Simulation summary

1. Br-modified Si(100) (5.1 Br atoms/nm² added to the clean p(2×2) buckled-dimer surface), recoil ejection of SiBr from the surface, 1.18 nm² cell, 0 K, one simulation of a 17.2 eV kick along the outward normal to the whole SiBr unit, which is anchored by 3 Si-Si bonds and whose Si sits 2.10 Å below the top atom: r2SCAN molecular dynamics pull-back force on SiBr at 9.43 fs 3.37 eV/Å, pull-back force on SiBr at 19.32 fs 4.55 eV/Å, pull-back force on SiBr at 29.53 fs 3.79 eV/Å, pull-back force on SiBr at 40.14 fs 1.93 eV/Å, pull-back force on SiBr at 53.14 fs 1.58 eV/Å, pull-back force on SiBr at 64.96 fs 1.29 eV/Å